{"compound": "vacuum-separated Hf0.5Zr0.5O2 (112) slab containing 8 cation planes and constructed from the tetragonal structure (space group P42/nmc)", "system": "alternating Hf/Zr planes, NH replacing O at a coverage of 3 per 37 Å² per side, indexed to a 3.6 × 3.6 × 5.2 Å cell", "method": "PBEsol on r²SCAN+rVV10 geometries", "remark": "not checked against measurements; it may have no barrier to the lower form; only metastable", "specific surface energy (mean of both faces, relative to the crystal and free NH3 and H2O at 0 K) [J/m^2]": 2.63, "energy measured from bulk monoclinic (P21/c) and reservoirs of free NH3 and H2O at 0 K [meV per cation]": 857.8}
{"compound": "theta-Al2O3", "system": "oxygen-site vacancy next to an oxygen-site vacancy (V_O–V_O), charge -1, spin 1/2, on the O site with 3 Al at a mean 1.83 Å and the O site with 3 Al at a mean 1.79 Å, about C1 symmetry, nucleus: Al with 4 O at 1.89 to 2.07 Å, with the most spin", "method": "DFT-HSE06", "²⁷Al quadrupolar coupling constant [MHz]": -9.32, "ηQ": 0.76, "spin-up minus spin-down electron count in the atom's Voronoi cell [electrons]": 0.215, "atomic s spin population ρs (PAW sphere) [electrons]": 0.080, "net p-electron spin within the atom's projector augmented-wave sphere [electrons]": 0.038, "d-orbital spin population in the atom's PAW sphere [electrons]": 0.003}